Formula & Symmetry & System & Theory & Result \\
\hline
Ba$_2$ZrTaO$_6$ & #225 & neutral $\mathrm{V_{Ba}}$, 40-atom supercell & PBEsol & average outward displacement of the defect's nearest neighbors 0.074 angstrom; maximum change in position of a host atom 0.075 angstrom \\
ZnSiN2 & R3m & - & PET-OMAD-S (machine-learned potential) & elastic constant C$_{44}$ 76.44 GPa \\
Zr3TiGe4Si4 & C222 & - & PET-OMat-S (machine-learned potential) & polycrystalline transverse sound velocity 3.705 km s⁻¹; Debye temperature from elastic constants 474.3 K \\
NiCuAl$_2$(110) surface & #123 & 10.2 Å thick layer & MACE-MPA-0 (machine-learned potential) & E$_{surf}$ 1.23 J/m² \\